FeP2PtSr (space group I-4m2) was studied in MACE-MPA-0 (machine-learned potential), where its frequency of the lowest Γ-point optical mode (negative values denote imaginary frequencies) equals 82.22 cm-1.
CaCdF4 (space group Pmmn) (2 + 2 superlattice) was studied in DFT-PBEsol, where its G_VRH equals 35.95 GPa, its Hill-averaged Young's modulus equals 95.93 GPa, its Poisson's ratio (Hill) equals 0.334, its longitudinal wave speed cL in a polycrystal equals 5.482 km s⁻¹, its polycrystalline shear wave velocity equals 2.735 km s⁻¹ and its Debye temperature from elastic wave velocities equals 386.9 K.